{"compound": "Zr₄N₂TeSe", "space_group": "P-6m2, no. 187", "method": "MACE-MPA-0 (machine-learned potential)", "arithmetic mean of the Voigt and Reuss shear moduli [GPa]": 78.00, "Hill-averaged Young's modulus [GPa]": 201.2, "single-crystal elastic constant C11 [GPa]": 245.0, "single-crystal elastic constant C12 [GPa]": 100.8, "single-crystal elastic constant C13 [GPa]": 120.4, "single-crystal elastic constant C33 [GPa]": 264.9}
{"compound": "Ag₂In₂Te₃Se", "space_group": "C2, no. 5", "method": "DFT (PBEsol)", "arithmetic mean of the Voigt and Reuss shear moduli [GPa]": 14.38, "Hill-averaged Young's modulus [GPa]": 39.10, "maximum phonon frequency at Γ (simulation cell) [cm^-1]": 188.7, "energy of mixing ΔE_mix (reference states: AgInTe₂ and AgInSe₂, both in space group I-42d) [meV per atom]": 5.835, "Poisson's ratio (Hill)": 0.360, "polycrystalline longitudinal sound velocity [km s⁻¹]": 3.313}